Simulation summary

r2SCAN meta-GGA run on monoclinic cupric sulfate (C2/c) finished: formation energy = -1.3 eV per atom [measured: CuSO4 (orthorhombic, Pnma): formation enthalpy = -769.9 kJ/mol, or -1.33 eV/atom (298 K)]
r2SCAN meta-GGA run on C49 titanium disilicide finished: formation energy = -0.5 eV per atom [measured: TiSi2 (Fddd): formation enthalpy = -0.62 eV/atom (298 K)]
r2SCAN meta-GGA run on tetragonal La5InSe4 (I4/m) finished: volume = 30 Å³ per atom
WC run on tetragonal TiPt (P4/nmm) finished: density of states within about 0.2 eV of the Fermi level = 1.107 states/eV per atom, mean Fermi velocity = 3.241 10⁵ m/s